Calculated properties

Compound  Symmetry  Case  Method  Remark  Result
unpassivated germanium (100) in the p(2×2) tilted-dimer structure  -  C atom (in C2H6Ga; bonded to 3 H and Ga; one of 2 alike) of reacted GaMe3 (split into C2H6Ga (on Ge) and CH3 (on Ge)), coverage 0.78 per nm²  r2SCAN on r2SCAN+rVV10 geometries  other products may be lower  Bader atomic charge q(C) in the electronic ground state -0.46 e; QTAIM charge of C in the presence of the core hole, including the hole's charge -1.23 e; gain in QTAIM electron population of the adsorbate due to the core hole (exaggerates the charge transfer) 0.35; initial-state C 1s CLS range over like atoms (max − min) 0.05 eV
amorphous SiO2 with 4.1 OH per nm²  -  C atom (in a molecule with no bond to the surface; bonded to 3 H and O) of intact adsorbed MeOH, coverage 0.69 per nm²  r2SCAN on r2SCAN+rVV10 geometries  one small patch, and a learned potential made the glass; the surface is metastable, as it has a lower form  Bader atomic charge q(C) in the electronic ground state 0.56 e; QTAIM charge of C in the presence of the core hole, including the hole's charge -0.58 e; gain in QTAIM electron population of the adsorbate due to the core hole (exaggerates the charge transfer) 0.07
unpassivated silicon (100) in the p(2×2) tilted-dimer structure  -  C atom (bonded to 2 H and 2 C) of intact adsorbed EtCOOH, coverage 0.85 per nm²  r2SCAN on r2SCAN+rVV10 geometries  -  Bader atomic charge q(C) in the electronic ground state -0.02 e; QTAIM charge of C in the presence of the core hole, including the hole's charge -1.06 e; gain in QTAIM electron population of the adsorbate due to the core hole (exaggerates the charge transfer) 0.28
hydroxylated α-Al2O3(0001), with 15.3 bridging OH per nm²  -  C atom (bonded to 3 H and C; one of 4 alike) of intact adsorbed Hf(OEt)4, coverage 0.73 per nm²  r2SCAN on r2SCAN+rVV10 geometries  -  Bader atomic charge q(C) in the electronic ground state -0.02 e; QTAIM charge of C in the presence of the core hole, including the hole's charge -1.11 e; gain in QTAIM electron population of the adsorbate due to the core hole (exaggerates the charge transfer) 0.07; initial-state C 1s CLS range over like atoms (max − min) 0.21 eV
uncovered (111) face of rhodium  -  C atom (bonded to 3 H and N; one of 8 alike) of intact adsorbed Sn(NMe2)4, coverage 1.01 per nm²  r2SCAN on r2SCAN+rVV10 geometries  partly dissociated, with a bond stretched by over 18%; at best metastable, as a reacted form is lower; the hole is probably overscreened in this small cell; a charge-transfer final state, so the main line may lie higher  QTAIM charge of C in the presence of the core hole, including the hole's charge -0.75 e; gain in QTAIM electron population of the adsorbate due to the core hole (exaggerates the charge transfer) 0.68
uncovered (111) face of iridium  -  C atom (bonded to H and 2 C, and to Ir of the surface; one of 2 alike) of intact adsorbed Pt(MeCp)Me3, coverage 0.98 per nm²  r2SCAN on r2SCAN+rVV10 geometries  -  Bader atomic charge q(C) in the electronic ground state -0.12 e; QTAIM charge of C in the presence of the core hole, including the hole's charge -1.06 e; gain in QTAIM electron population of the adsorbate due to the core hole (exaggerates the charge transfer) 0.88; initial-state C 1s CLS range over like atoms (max − min) 0.18 eV
hydroxylated monoclinic HfO2(-111), with 2.3 terminal OH and 2.3 bridging OH per nm²  -  C atom (in C12H15HfO; bonded to 3 H and C; one of 2 alike) of the adsorbed product of the step O-Hf(MeCp)2(OMe)* + H2O → O-Hf(MeCp)2(OH)* + MeOH (earlier: Hf(MeCp)2Me(OMe) binds at O-H and loses Me as CH4), coverage 0.76 per nm²  r2SCAN on r2SCAN+rVV10 geometries  the product may have lower forms  Bader atomic charge q(C) in the electronic ground state 0.02 e; QTAIM charge of C in the presence of the core hole, including the hole's charge -1.10 e; gain in QTAIM electron population of the adsorbate due to the core hole (exaggerates the charge transfer) 0.12; initial-state C 1s CLS range over like atoms (max − min) 0.23 eV
uncovered (111) face of copper  -  C atom (in C2H6N; bonded to 3 H and N; one of 2 alike) of the adsorbed product of the step Ti(NMe2)4 → Ti(NMe2)3* + NMe2*, coverage 1.14 per nm²  r2SCAN on r2SCAN+rVV10 geometries  the product may have lower forms  Bader atomic charge q(C) in the electronic ground state 0.36 e; QTAIM charge of C in the presence of the core hole, including the hole's charge -0.75 e; gain in QTAIM electron population of the adsorbate due to the core hole (exaggerates the charge transfer) 0.57
gallium antimonide (GaSb)  F$\bar{4}$3m  C on Ga's site at the coherent twin boundary on (111), a rotation twin, charge +1  r2SCAN  -  net atomic charge of C from Bader analysis, site nearest the fault plane -1.10 e; nearest-neighbor distance of C on the site nearest the fault plane 2.316 Å; carbon Bader net charge away from the fault (bulk-like site) -1.10 e; d$_{NN}$(C) far from the fault 2.319 Å
uncovered (110) face of molybdenum  -  C atom (in C6H18N3Ti; bonded to 3 H and N; C-N 1.44 Å) of the adsorbed product of the step Ti(NMe2)4 → Ti(NMe2)3* + NMe2*, coverage 0.89 per nm²  r2SCAN on r2SCAN+rVV10 geometries  the product may have lower forms  Bader atomic charge q(C) in the electronic ground state 0.43 e
bare MgO(100)  -  C atom (bonded to 3 H and C; one of 2 alike) of intact adsorbed acetylacetone (enol), coverage 0.71 per nm²  r2SCAN on r2SCAN+rVV10 geometries  at best metastable, as a reacted form is lower  Bader atomic charge q(C) in the electronic ground state -0.02 e; QTAIM charge of C in the presence of the core hole, including the hole's charge -1.14 e; gain in QTAIM electron population of the adsorbate due to the core hole (exaggerates the charge transfer) 0.10; initial-state C 1s CLS range over like atoms (max − min) 0.20 eV
uncovered (110) face of tungsten  -  C atom (bonded to 3 H and N; one of 6 alike) of intact adsorbed HfCp(NMe2)3, coverage 0.88 per nm²  r2SCAN on r2SCAN+rVV10 geometries  -  Bader atomic charge q(C) in the electronic ground state 0.30 e; QTAIM charge of C in the presence of the core hole, including the hole's charge -0.80 e; gain in QTAIM electron population of the adsorbate due to the core hole (exaggerates the charge transfer) 0.60; initial-state C 1s CLS range over like atoms (max − min) 0.45 eV